Computed values

Formula & Space group & System & Functional & Remark & Result \\
\hline
YPtSn & Pnma & r2SCAN structure, axes b < a < c & r²SCAN + spin-orbit coupling + Boltzmann transport with a constant mean free path & the same calculation in r2SCAN missed its lab check; a component's sign depends on the scattering that is assumed; so anisotropic that a polycrystal's value can lie far from the mean & ordinary weak-field Hall coefficient at 295 K (negative if electron-like) (field along a) 5.53 ×10⁻¹⁰ m³/C; ordinary weak-field Hall coefficient at 295 K (negative if electron-like) (field along b) -1.48 ×10⁻¹⁰ m³/C; ordinary weak-field Hall coefficient at 295 K (negative if electron-like) (field along c) 3.13 ×10⁻¹⁰ m³/C; ordinary weak-field Hall coefficient at 295 K (negative if electron-like) (averaged over directions) 2.39 ×10⁻¹⁰ m³/C \\
BaPdGe$_3$ & I4mm & r2SCAN-relaxed structure & r²SCAN + Boltzmann transport with a constant relaxation time & this method missed its lab check on Hall coefficients for a constant mean free path; the mean Hall coefficient's sign depends on the scattering that is assumed & ordinary weak-field Hall coefficient at 295 K (negative if electron-like) (field along a) 2.09 ×10⁻¹⁰ m³/C; ordinary weak-field Hall coefficient at 295 K (negative if electron-like) (field along c) 2.89 ×10⁻¹⁰ m³/C; ordinary weak-field Hall coefficient at 295 K (negative if electron-like) (averaged over directions) 2.35 ×10⁻¹⁰ m³/C \\
rock-salt YSb & - & r2SCAN-relaxed structure & r²SCAN + Boltzmann transport with a constant relaxation time & this method missed its lab check on Hall coefficients for a constant mean free path; without dispersion, so weakly bound layers or chains may lie too far apart; the mean Hall coefficient's sign depends on the scattering that is assumed & ordinary weak-field Hall coefficient at 295 K (negative if electron-like) 6.27 ×10⁻¹⁰ m³/C \\
LaPd$_3$S$_4$ & Pm$\bar{3}$n & r2SCAN-relaxed structure & r²SCAN + Boltzmann transport with a constant relaxation time & this method missed its lab check on Hall coefficients for a constant mean free path; the mean Hall coefficient's sign depends on the scattering that is assumed & ordinary weak-field Hall coefficient at 295 K (negative if electron-like) -6.74 ×10⁻¹⁰ m³/C \\
Ba$_5$Ga$_5$Pb & P$\bar{6}$m2 & r2SCAN-relaxed structure & PBEsol + Boltzmann transport with a constant relaxation time & the same calculation in r2SCAN missed its lab check on Hall coefficients for a constant mean free path; may not be converged & ordinary weak-field Hall coefficient at 295 K (negative if electron-like) (field along a) 12.9 ×10⁻¹⁰ m³/C; ordinary weak-field Hall coefficient at 295 K (negative if electron-like) (field along c) -11.0 ×10⁻¹⁰ m³/C; ordinary weak-field Hall coefficient at 295 K (negative if electron-like) (averaged over directions) 4.92 ×10⁻¹⁰ m³/C \\
LaAu & Pnma & r2SCAN-optimized geometry with lattice parameters b < c < a & r²SCAN + spin-orbit coupling + Boltzmann transport with a constant relaxation time & the same calculation in r2SCAN missed its lab check on Hall coefficients for a constant mean free path; a component's sign depends on the scattering that is assumed & ordinary weak-field Hall coefficient at 295 K (negative if electron-like) (field along a) 5.64 ×10⁻¹⁰ m³/C; ordinary weak-field Hall coefficient at 295 K (negative if electron-like) (field along b) -4.79 ×10⁻¹⁰ m³/C; ordinary weak-field Hall coefficient at 295 K (negative if electron-like) (field along c) -9.91 ×10⁻¹⁰ m³/C; ordinary weak-field Hall coefficient at 295 K (negative if electron-like) (averaged over directions) -3.02 ×10⁻¹⁰ m³/C \\
Pd8In2Se & P4/mmm & r2SCAN structure & r²SCAN + spin-orbit coupling + Boltzmann transport with a constant relaxation time & the same calculation in r2SCAN missed its lab check on Hall coefficients for a constant mean free path & ordinary weak-field Hall coefficient at 295 K (negative if electron-like) (field along a) 1.29 ×10⁻¹⁰ m³/C; ordinary weak-field Hall coefficient at 295 K (negative if electron-like) (field along c) 3.06 ×10⁻¹⁰ m³/C; ordinary weak-field Hall coefficient at 295 K (negative if electron-like) (averaged over directions) 1.88 ×10⁻¹⁰ m³/C \\
CrB-type ZrAl & Cmcm & r2SCAN-relaxed structure, a < c < b & HSE06 + Boltzmann transport with a constant relaxation time & the same calculation in r2SCAN missed its lab check on Hall coefficients for a constant mean free path; so anisotropic that a polycrystal's value can lie far from the mean & ordinary weak-field Hall coefficient at 295 K (negative if electron-like) (field along a) 11.9 ×10⁻¹⁰ m³/C; ordinary weak-field Hall coefficient at 295 K (negative if electron-like) (field along b) 0.465 ×10⁻¹⁰ m³/C; ordinary weak-field Hall coefficient at 295 K (negative if electron-like) (field along c) 0.765 ×10⁻¹⁰ m³/C; ordinary weak-field Hall coefficient at 295 K (negative if electron-like) (averaged over directions) 4.38 ×10⁻¹⁰ m³/C \\
CaNi$_4$B & P6/mmm & r2SCAN-relaxed structure & PBEsol + Boltzmann transport with a constant mean free path & the same calculation in r2SCAN missed its lab check & ordinary weak-field Hall coefficient at 295 K (negative if electron-like) (field along a) -3.27 ×10⁻¹⁰ m³/C; ordinary weak-field Hall coefficient at 295 K (negative if electron-like) (field along c) 3.20 ×10⁻¹⁰ m³/C; ordinary weak-field Hall coefficient at 295 K (negative if electron-like) (averaged over directions) -1.11 ×10⁻¹⁰ m³/C \\
Cu$_5$Sn$_2$S$_7$ & C2 & r2SCAN-optimized geometry with lattice parameters b < c < a & LAK + Boltzmann transport with a constant relaxation time & the same calculation in r2SCAN missed its lab check on Hall coefficients for a constant mean free path & ordinary weak-field Hall coefficient at 295 K (negative if electron-like) (averaged over directions) 13.7 ×10⁻¹⁰ m³/C \\
SrPtIn & Pnma & crystal structure from r2SCAN, cell edges b, a, c in order of increasing length & r²SCAN + Boltzmann transport with a constant mean free path & this method missed its lab check; the bands' parts of the mean Hall coefficient nearly cancel, so unequal scattering could change even its sign; so anisotropic that a polycrystal's value can lie far from the mean & ordinary weak-field Hall coefficient at 295 K (negative if electron-like) (field along a) 3.69 ×10⁻¹⁰ m³/C; ordinary weak-field Hall coefficient at 295 K (negative if electron-like) (field along b) -4.60 ×10⁻¹⁰ m³/C; ordinary weak-field Hall coefficient at 295 K (negative if electron-like) (field along c) 2.62 ×10⁻¹⁰ m³/C; ordinary weak-field Hall coefficient at 295 K (negative if electron-like) (averaged over directions) 0.571 ×10⁻¹⁰ m³/C \\
HfCo3B2 & P6/mmm & r2SCAN structure & LAK + Boltzmann transport with a constant mean free path & the same calculation in r2SCAN missed its lab check; the lattice has imaginary phonons at 295 K in one or more functionals; so anisotropic that a polycrystal's value can lie far from the mean & ordinary weak-field Hall coefficient at 295 K (negative if electron-like) (field along a) 0.663 ×10⁻¹⁰ m³/C; ordinary weak-field Hall coefficient at 295 K (negative if electron-like) (field along c) 1.86 ×10⁻¹⁰ m³/C; ordinary weak-field Hall coefficient at 295 K (negative if electron-like) (averaged over directions) 1.06 ×10⁻¹⁰ m³/C \\